DFT results

gaseous ZrClBr, name: bromochlorozirconium by ωB97X-D3(BJ) → E_ZPE 0.044 eV
free-standing HfO2 slab (parent phase: tetragonal P42/nmc, orientation: (110), cation layers: 6), indexed in a 3.6 × 3.6 × 5.2 Å basis, double-sided NH3 adsorption, 2 per side per 26 Å² cell by one-shot HSE06 on r2SCAN+rVV10 orbitals and geometries (remark: not checked against measurements) → energy of the parent bulk crystal relative to the bulk monoclinic (P21/c) phase 155.5 meV per cation
amorphous hydrogenated silicon carbide (a-SiC:H) containing 42 at.% hydrogen (Si40C44H60 model), reaction Si-C + NH3 → Si-NH2 + H-C of one molecule with one Si-C bond, 3-bond average, typical sites by r2SCAN on r2SCAN+rVV10 geometries (remark: the same calculation in r2SCAN+rVV10 missed its lab check on reaction energies; the glass is a bond-switching model) → energy change on reaction, starting from the free gas and the gas-free glass (negative when favoured) 2.07 eV
Si(100)-(2×1) with one OH and one H on each dimer (OH all on the same side of the row) and adsorbed N2O, associative (non-dissociative) adsorption at 0.85 nm⁻² by r2SCAN+rVV10 (remark: at best metastable, as a reacted form is lower in r2SCAN+rVV10) → total Bader charge summed over the adsorbate atoms, net of nuclear charge -0.01 e, adsorption-induced vacuum level shift 0.05 eV